DFT results

r²SCAN+rVV10 gives C34H32Cl4CuN6O2 in P-1 a distance to the convex hull of 284 meV/atom, a cohesive energy E_c of 4.89 eV per atom and a crystallographic density D_x of 1.57 g/cm3.

r²SCAN shifted to the HSE06 gap + spin-orbit coupling gives Fr3IF2 in Immm a n_∞ of 1.68, an electronic contribution to the dielectric constant of 2.83, a refractive index n (λ = 589 nm) of 1.71, a Δn(λ → ∞) of 0.018, a Δn at 589 nm of 0.021 and a V_d of 33.

DFT-r2SCAN gives BaPdInGa in R3m (remark: metallic, and in good metals electrons carry most of the heat) a Wiedemann–Franz estimate of κ_e at T = 300 K of 11 W m⁻¹ K⁻¹, a K/G of 2.40, a longitudinal elastic wave velocity (v_l) of 3.48 km/s, a S-wave velocity V_S of 1.80 km/s, an average sound velocity of 2.02 km/s, a θ_Debye of 200 K and a minimum phonon thermal conductivity of 0.44 W m⁻¹ K⁻¹.

DFT-r2SCAN predicts that Cs4RhO5 in I4 has an effective mass of holes in the a–b plane of 16 m₀.

r²SCAN+U predicts that Ag6NiF8 in R-3 has a local magnetic moment on Ni of 1.73 Bohr magnetons.

DFT-r2SCAN predicts that Pd6AgAu2 in C2/m has a closest Pd–Pd contact distance of 2.78 angstrom, a Pd–Au nearest-neighbor distance of 2.80 angstrom and a Pd–Ag nearest-neighbor distance of 2.81 angstrom.

DFT-r2SCAN gives Y4RuPd2 in R-3m a mean atomic volume of 23 A^3/atom.

DFT-r2SCAN gives Sr4In2N in I41/amd a C_abs/V of a small sphere in water (400–700 nm) of 20 μm²/μm³ and a C_abs/V of a small sphere in water (700–1350 nm) of 4.6 μm²/μm³.

DFT-HSE06 gives NiCo5Se8 in F-43m a theoretical energy gap of 0.0 eV.

DFT-r2SCAN gives Ba3Al2(HPO3)6 in R-3 a H–P nearest-neighbor distance of 1.40 angstrom, a P–O nearest-neighbor distance of 1.51 angstrom, an Al–O nearest-neighbor distance of 1.87 angstrom and a Ba–O nearest-neighbor distance of 2.72 angstrom.

DFT-r2SCAN predicts that Ba3MgGa4 in Pmmn has a C_abs/V of a small sphere in water (400–700 nm) of 17 μm²/μm³ and a C_abs/V of a small sphere in water (700–1350 nm) of 4.0 μm²/μm³.

r²SCAN+rVV10 gives Sr4Ag3Bi8 in P-4m2 a theoretical energy gap of 0.0 eV.

DFT-r2SCAN predicts that PuClF2 in Cmcm has a valence band effective density of states N_v at 300 K of 1.5e+21 per cm³, an energy separation to the next valence band of the same spin of 0.00 eV and a depth of the opposite-spin valence-band top below the VBM of 2.70 eV.

DFT-r2SCAN gives La2NiAg2 in C2/m an energy width ΔE of the hyperbolic window of 0.00 eV and a mean imaginary part of the interband dielectric function from 800 to 2500 nm of 39.

DFT-r2SCAN predicts that HfZr4C4 in I4/m has an intraband plasma frequency of 3.34 eV, an rms electron group velocity at E_F of 5.13 ×10⁵ m/s, a figure of merit ρ_0λ of 23.5 ×10⁻¹⁶ Ω m², a plasma frequency along the direction where it is lowest of 3.33 eV, a largest intraband plasma frequency of 3.35 eV and a best-axis ρλ of 22.3 ×10⁻¹⁶ Ω m².

DFT-r2SCAN gives Ni4PdAu in F-43m a free-carrier plasma energy without interband screening of 5.01 eV, an energy of the lowest-lying plasmon of 7.81 eV, a plasmonic quality factor −ε_1/ε_2 at 633 nm of 0.34, a solar absorptance of an opaque sample of 32 %, a luminous transmittance T_lum for a 10 nm thin film of 21 % and a mean imaginary part of the interband dielectric function from 800 to 2500 nm of 42.